Calculations on Rb5ZnGeBr3 (P4/mmm) with r2SCAN yield an E_form of -1.19 eV per atom.
With PBEsol, we obtain for the (10-1) surface of molybdenum technetium boride MoTc2B2 (C2/m) a workfunction of 4.91 eV.
With r2SCAN+rVV10, we obtain for WSb2F (P4/nmm) a volumetric mass density of 9.51 g/cm³, an E_hull (compound itself excluded from the hull) of 709 meV atom⁻¹, a cohesive energy of the solid of 3.86 eV per atom and a DOS at E_F of 0.63 per eV per atom.
With r2SCAN, we obtain for the lead bismuth magnesium oxide PbBi2MgO8 (Imm2) a volumetric mass density of 8.19 g/cm³, an E_hull (compound itself excluded from the hull) of 41 meV atom⁻¹ and a cohesive energy of the solid of 3.91 eV per atom.